First-principles data

Gd-substituted polar orthorhombic HfO2 with Gd on 12.5% of cation sites and 3.12% of the O sites vacant to compensate it ((001) film, -2% biaxial strain, one Hf28Gd4O62 SQS) was studied in r2SCAN+rVV10, where its Z*(Gd), mean equals 4.01 e, its Z*(Hf), mean equals 5.15 e and its Z*(O), mean equals -2.58 e.